{"formula": "Mg₃AsN", "sg": "#74", "xc": "r²SCAN", "net magnetic moment [μB/atom]": 0.0}
{"formula": "CsZr₂Se₆", "sg": "#71", "xc": "PBEsol", "net magnetic moment [μB/atom]": 0.0}